{"formula": "hydroxylated ZnO(10-10) surface of wurtzite with 3.0 terminal OH, 3.0 bridging OH and 3.0 H2O molecules per nm²", "case": "surface Zn atom (bonded to 4 O, and to O of the adsorbate; 1.3 Å below the adsorbate-free surface's top heavy atom) beside reacted hexafluoroacetylacetone (enol) (split into C5HF6O2 (on Zn) and H (on O)), surface concentration Γ = 0.75 nm⁻²", "xc": "r2SCAN ΔSCF on r2SCAN+rVV10 geometries", "remark": "its lab check passed, but had no case like this; its calibration, in a metal, may not carry over; other products may be lower", "binding energy Eb of the zinc 2p3/2 level with respect to the vacuum level of the surface without adsorbates (calibrated to one measured line) [eV]": 1026.03}
{"formula": "the reaction Ta(CH3O)5(NH2)* → Ta(CH3O)4(NH2)* + CH3O* on N-terminated ε-TaN(10-11)", "xc": "optB88-vdW//rev-vdW-DF2", "remark": "this method puts whole depositions too far uphill; a bond is so stretched that an adsorbate may be little more than its pieces", "energy of reaction with all species adsorbed separately [eV]": -2.03}
{"formula": "the aqueous cleavage of the Si-O bond of Si(OH)F2-OSiH3 (a cluster model of SiO2) by F⁻", "case": "4 further explicit waters, etchant at 1 mol/L, associative path", "xc": "DLPNO-CCSD(T)/CBS//B3LYP-D4 plus ωB97M-V/SMD solvation", "remark": "this method missed its lab check", "Gibbs free energy barrier at 25 °C (largest rise from the reactants or any preceding minimum) [kJ/mol]": 76.1, "log10 of the per-bond transition state theory rate in s⁻¹ at 25 °C in 1 M etchant": -0.5}
{"formula": "MgO", "case": "B_{Mg}–B_{Mg}, charge -1, spin 1/2, about C2v symmetry, nucleus: Mg with 6 O at 2.05 to 2.20 Å, 2.7 Å from the atom with the most spin, mean of 4 alike", "xc": "DD-PBE0 on HSE06 geometries", "²⁵Mg nuclear quadrupole coupling constant [MHz]": 4.56, "Voronoi spin population of the atom [electrons]": 0.002}
{"formula": "reaction Mo(N(CH3)2)4(NH3)* → Mo(N(CH3)2)3(NH3)* + N(CH3)2* on Mo/N-terminated β-Mo2N(001)", "xc": "harmonic transition-state theory on r2SCAN+rVV10//rev-vdW-DF2", "remark": "the same calculation in rev-vdW-DF2 missed its lab check on barriers; only an estimate, as no saddle converged", "log10 kb (s⁻¹ per site, unit coverages) at 300 °C": -0.7}
{"formula": "gaseous MgPhCl⁻", "case": "doublet, anion of: chloro(phenyl)magnesium", "xc": "ωB97X-D3(BJ)", "Hirshfeld charge of the magnesium atom [e]": 0.06, "Hirshfeld partial charge on the phenyl group [e]": -0.56, "Hirshfeld charge of the chlorine atom [e]": -0.50, "Hirshfeld spin density on Mg": 0.84, "stockholder spin population of the phenyl ligand": 0.11, "Hirshfeld spin density on Cl": 0.05}
{"formula": "carbon substituting for oxygen together with added hydrogen near the amorphous Al2O3/amorphous InGaZn4O7 interface", "case": "in the amorphous InGaZn4O7, 1.9 Å away from interface 1", "xc": "r²SCAN", "remark": "one site in one model; one charge is only metastable; the glass itself may hold the carrier; the passivant doesn't stay bonded at the defect; includes a wider rearrangement of the stack; an unsure charge correction; the same calculation in HSE06 missed its lab check", "Fermi level above the amorphous InGaZn4O7 VBM at which charge states +7 and +5 have equal formation energy [eV]": 1.68, "Fermi level above the amorphous InGaZn4O7 VBM at which charge states +7 and 0 have equal formation energy [eV]": 1.35}
{"formula": "a-InGaZnO4 obtained at a quenching rate of 270 K ps⁻¹", "case": "O atom (bonded to 2 In and 1 Ga; 2.49 Å from the defect) at an O vacancy (charge +2; the missing O was bonded to 1 In and 2 Ga; nearest metals Ga at 2.0 Å, In at 2.1 Å, In at 2.8 Å, Ga at 3.0 Å and Ga at 3.1 Å)", "xc": "HSE06 on r2SCAN geometries", "remark": "such values missed their lab check; a learned potential made the glass", "¹⁷O NMR quadrupolar coupling parameter C_Q [MHz]": 6.09}